| Compound | Space group | Case | Method | Remark | Surface formation energy [J/m^2] | measured |
|---|---|---|---|---|---|---|
| L10 NiPd | P4/mmm | (110) surface, 9.4 Å film | PBEsol | - | 2.12 | - |
| Al2 As5 Ga2 In1 | No. 119 | (100)-oriented surface, 8.1 Å film | PET-OMAD-S (machine-learned potential) | - | 0.65 | - |
| RbKH2 | R-3m | (11-20) surface, 6.2 Å film | PBE+D3(BJ) | doubtful: it includes the strain energy of another functional's geometry | 0.37 | - |
| Cu3 Mg1 | No. 166 | (11-20)-oriented surface, 6.8 Å film | EAM (force field) | - | 0.94 | - |
| C2 Ti1 W1 | No. 166 | (11-20)-oriented surface, 4.5 Å film | PET-OMat-S (machine-learned potential) | - | 2.82 | - |
| aluminum (Al) | - | (110)-oriented surface, 8.5 Å film | PBEsol+D3(BJ) | doubtful: it includes the strain energy of another functional's geometry | 1.65 | Al (Fm-3m): mean surface energy 1.14 J/m² (at 23-32% of melting temperature, possibly oxidized surface, void annealing) |
| wolframite-type zinc tungstate | - | (010)-oriented surface, 11.4 Å film | MS2 | doubtful: it includes the strain energy of another functional's geometry | 0.42 | - |
| HfZr4N5 | I4/m | (001) surface, 6.8 Å film | PET-OMat-S (machine-learned potential) | - | 1.15 | - |
| Pb1 Se1 Sn1 Te1 | No. 160 | (11-20)-oriented surface, 8.8 Å film | PBEsol | - | 0.32 | - |
| YLuSe2F2 | R-3m | (11-20) surface, 4.0 Å film | PET-MAD-S 1.6 (machine-learned potential) | - | 0.52 | - |
| La1 P2 Ru2 | No. 139 | (101)-oriented surface, 3.8 Å film | PBE | doubtful: it includes the strain energy of another functional's geometry | 1.55 | - |
| copper (Cu) | - | (111)-oriented surface, 4.1 Å film | SevenNet-l3i5 (machine-learned potential) | - | 1.31 | Cu (Fm-3m): mean surface energy 1.65 J/m² (solid-vapor) |
| Ge1 Si3 Ti2 | No. 13 | (001)-oriented surface, 8.6 Å film | WC | doubtful: it includes the strain energy of another functional's geometry | 1.98 | - |
| zincblende zinc sulfide | No. 216 | (110)-oriented surface, 7.6 Å film | PET-MAD-S 1.6 (machine-learned potential) | - | 0.54 | - |
| Co2 Ni1 Si6 | No. 139 | (100)-oriented surface, 7.5 Å film | SevenNet-l3i5 (machine-learned potential) | - | 1.49 | - |
| niobium arsenide (NbAs) | No. 109 | (110)-oriented surface, 8.5 Å film | PBEsol | - | 2.15 | - |
| Co3 Pd2 | No. 139 | (110)-oriented surface, 7.4 Å film | MACE-MPA-0 (machine-learned potential) | - | 1.79 | - |
| Si2 Ti1 V1 | No. 65 | (010)-oriented surface, 6.3 Å film | PBEsol | - | 1.49 | - |
| baddeleyite-type hafnium oxide | - | (001)-oriented surface, 5.3 Å film | LDA | doubtful: it includes the strain energy of another functional's geometry | 1.90 | - |
| MnP-type palladium monosilicide | - | (100)-oriented surface, 11.1 Å film | PBE | doubtful: it includes the strain energy of another functional's geometry | 1.49 | - |
| Mo1 Si4 W1 | No. 74 | (110)-oriented surface, 7.8 Å film | r2SCAN+SOC | doubtful: it includes the strain energy of another functional's geometry | 2.58 | - |
| cobalt (Co) | No. 225 | (001)-oriented surface, 8.8 Å film | MACE-MPA-0 (machine-learned potential) | - | 2.63 | Co (Fm-3m): mean surface energy 2.282 J/m² (high temperature, near melting point) |
| Ga2 Ta3 | No. 127 | (100)-oriented surface, 13.7 Å film | RPBE | doubtful: it includes the strain energy of another functional's geometry | 2.38 | - |
| γ-P3N5 | Imm2 | (100) surface, 5.2 Å film | PBEsol | - | 2.82 | - |
| rocksalt barium sulfide | - | (110)-oriented surface, 6.7 Å film | PBEsol | - | 0.79 | - |
| rocksalt indium nitride | No. 225 | (001)-oriented surface, 9.3 Å film | PW91 | doubtful: it includes the strain energy of another functional's geometry | 0.69 | - |
| Co4 Ir1 | No. 12 | (001)-oriented surface, 5.4 Å film | PBE | - | 2.63 | - |
| Cu2 Nb1 Ti1 | No. 10 | (100)-oriented surface, 9.6 Å film | SevenNet-l3i5 (machine-learned potential) | - | 1.89 | - |
| w-boron nitride | No. 186 | (10-10)-oriented surface, 6.6 Å film | PBE | doubtful: it includes the strain energy of another functional's geometry | -0.56 | - |
| Au2InSn | Pmn21 | (100) surface, 8.1 Å film | PBEsol | - | 0.61 | - |
| B27 titanium monosilicide | - | (001)-oriented surface, 7.5 Å film | PET-OMat-S (machine-learned potential) | - | 2.32 | - |
| C3 Nb2 Ta1 | No. 164 | (10-10)-oriented surface, 11.0 Å film | rVV10 | doubtful: it includes the strain energy of another functional's geometry | 3.23 | - |